First-principles data

* orthorhombic WAlGe (Fdd2): r2SCAN bulk modulus 189 GPa
* monoclinic La₃NiGa (C2/m): r2SCAN bulk modulus 45 GPa
* TiW3B4 (Pmm2): r2SCAN bulk modulus 326 GPa
* Ta5In (Cmmm): r2SCAN bulk modulus 181 GPa
* monoclinic MgMnScS₄ (C2/c): r2SCAN bulk modulus 72 GPa
* BaAuSn (Imm2): r2SCAN bulk modulus 47 GPa
* La5Pt2Sn (I4/mcm): r2SCAN bulk modulus 54 GPa
* CsEuAsS3 (P21/c): r2SCAN+rVV10 bulk modulus 26 GPa
* tetragonal Sm₅Ga₃ (P4/ncc): r2SCAN bulk modulus 54 GPa
* cubic LaIrP (P2₁3): r2SCAN bulk modulus 135 GPa
* Sc4AuAl3 (P4/mmm): r2SCAN bulk modulus 88 GPa
* Li5Ca9(BO3)7F2 (P1): r2SCAN bulk modulus 89 GPa